Simulation summary

r2SCAN with a full core hole run on amorphous In-Zn oxide (In:Zn = 1:2), O atom (neighbours Zn at 1.98 Å (which has 4 O), In at 2.06 Å (5 O), In at 2.10 Å (5 O); 2.53 Å from the defect) at an O vacancy (charge 0; the missing O was bonded to 2 In and 2 Zn; nearest metals In at 2.0 Å, Zn at 2.0 Å, Zn at 2.1 Å, In at 2.4 Å and Zn at 3.4 Å) (remark: such values missed their lab check; a learned potential made the glass; it may ionize in a larger cell) finished: oxygen K-edge absorption threshold shift ΔE relative to the same atom in the absence of the defect = -0.08 eV, change in oxygen K-edge X-ray absorption centroid energy from that of the same atom without the defect = -0.12 eV
r2SCAN with half a core hole run on melt-quenched amorphous InGaZnO4 (quench rate 270 K/ps), O atom (of those within 4 Å) whose 1s level changes most at an O vacancy (charge 0) (remark: such values missed their lab check; a learned potential made the glass; some sites may ionize in a larger cell; some sites aren't minima in HSE06; some sites include a lasting rearrangement of the glass) finished: O K-edge onset shift relative to the same atom without the defect, averaged over 32 sites = -0.41 eV, lowest value over 32 sites of the oxygen K-edge X-ray absorption onset shift, referenced to the same atom without the defect = -1.07 eV, defect-induced shift of the O K-edge XAS onset for the same atom (highest of 32 sites) = 0.84 eV, O K-edge onset shift std. dev. (1σ, 32 sites) = 0.38 eV, mean change in the oxygen K-edge X-ray absorption onset energy of the same atom on introducing the defect (3 sites coordinated to 2 Ga and 1 Zn) = -0.19 eV, shift of the O K-edge absorption onset relative to the same atom without the defect, mean over the 3 sites bonded to 2 In, 1 Ga and 1 Zn = -0.68 eV